Computed values

- 4H-silicon carbide, O-Mg pair (O_C–Mg_Si), 4H polytype, charge -1, spin 1/2, on the hexagonal site of C and the quasi-cubic site of Si, about Cs symmetry, nucleus: C with 4 Si at 1.88 to 1.90 Å, 3.57 Å from the atom with the most spin: PBEsol on HSE06 geometries A_iso(¹³C) 19.2 MHz, ¹³C anisotropic hyperfine parameter b (A∥ = a + 2b) 0.22 MHz, N↑ − N↓ in the atom's Voronoi cell 0.004 electrons
- cubic diamond (carbon), substitutional Li, charge 0, spin 3/2, about C3v symmetry, nucleus: C with 4 C at 1.53 to 1.55 Å, 2.33 Å from the atom with the most spin, mean of 3 alike: r2SCAN on HSE06 geometries (remark: in a test radical the isotropic part was over 25% off the all-electron value) A_iso(¹³C) 12.4 MHz, ¹³C anisotropic hyperfine parameter b (A∥ = a + 2b) 2.15 MHz